Computed values

Within HSE06 hybrid DFT, the (100) surface of Mg2AgGaS4 (space group I-42m) (5.7 Å film) is found to have an EA of 4.09 eV. The (101̄0) facet of Pb₆STe₅ (space group P3̄m1, #164) (3.9 Å thick) was studied in r2SCAN meta-GGA, where its EA equals 4.05 eV. Within SOGGA, the (110) surface of Tl2Cu2SnSe4 (space group Fmm2) (4.0 Å film) is found to have an EA of 4.15 eV. Within HSEsol, the (100) surface of ZnAlNO (space group Pca21) (8.2 Å film) is found to have an EA of 3.26 eV. Within HSE06 hybrid DFT, the (112̄0) facet of Pb₃Se₂Te (space group P3̄m1, #164) (8.8 Å thick) is found to have an EA of 3.46 eV. The (0 0 1) facet of sodium calcium tantalum oxide Na₃Ca₂TaO₆ (space group Fddd, #70) (4.9 Å thick) was studied in HSEsol, where its EA equals 0.96 eV. The (1 0 0) facet of barium magnesium bismuth hydride BaMgBiH (space group P4/nmm, #129) (4.7 Å thick) was studied in DFT (PBEsol), where its EA equals 2.00 eV. The (0 1 0) facet of Rb₂ZrCl₄Br₂ (space group C2/m, #12) (3.6 Å thick) was studied in optPBE-vdW, where its EA equals 3.59 eV. Within r²SCAN+D4, the (100) surface of FrNa2P (space group Pmmn) (7.4 Å film) is found to have an EA of 2.59 eV. A (010) slab of sodium gallium oxide NaGaO₂ (around 7 angstroms thick, outermost sodium swapped out for silver) was studied in HSE06 hybrid DFT, where its EA equals 4.33 eV. Within r2SCAN meta-GGA, the (010) surface of ZnGePAs (space group Cc) (7.8 Å film) is found to have an EA of 4.59 eV. Within r2SCAN meta-GGA, the (0 1 0) facet of lithium iron aluminum oxide LiFeAl₂O₆ (space group C2/m, #12) (8.4 Å thick) (remark: not the ground state) is found to have an EA of 5.44 eV. Within r2SCAN meta-GGA, the (110) surface of SrPtO3 (space group Cmcm) (6.1 Å film) is found to have an EA of 4.21 eV. The (0 1 0) facet of strontium calcium oxide SrCa₄O₅ (space group C2/m, #12) (3.4 Å thick) was studied in r²SCAN+D3(BJ)-ATM, where its EA equals 1.09 eV. Within rVV10, a free-standing 2D crystal of magnesium tin zinc oxide MgSn₄ZnO₆ (space group Cm, #8) (2L) (remark: doubtful) is found to have an EA of 3.48 eV. Within DFT (PBEsol), the (101̄0) facet of potassium silver nickel bromide K₂AgNiBr₆ (space group R3̄, #148) (4.2 Å thick) is found to have an EA of 6.16 eV.